Computed values

ScYSi2O7 (C2) by DFT-HSE06 (remark: doubtful: it includes the strain energy of another functional's geometry) => alloy formation enthalpy from the C2/m parent compounds Sc2Si2O7 and Y2Si2O7 0.599 meV/atom